Computed values

We ran r²SCAN on an O atom (bonded to 1 Ga and 3 Zn; 3.05 Å from the defect) at an O vacancy holding two H (charge 0; as two H on metals; the missing O was bonded to 2 In, 1 Ga and 1 Zn; nearest metals Ga at 1.7 Å, Zn at 2.0 Å, In at 2.2 Å, In at 2.6 Å and Zn at 3.3 Å) in amorphous InGaZnO4 cooled from the melt at 3 K/ps (remark: such values missed their lab check; a learned potential made the glass) and found that its C_Q(¹⁷O) is 2.42 MHz and its electric field gradient asymmetry parameter is 0.65.